First-principles data

| Crystal | Symmetry | Method | Density [g/cm³] | Cohesive energy [eV/atom] | States at Fermi level [per eV per atom] |
|---|---|---|---|---|---|
| LiGaAl2 | No. 123 | DFT (r2SCAN) | 3.45 | 3.02 | 0.284 |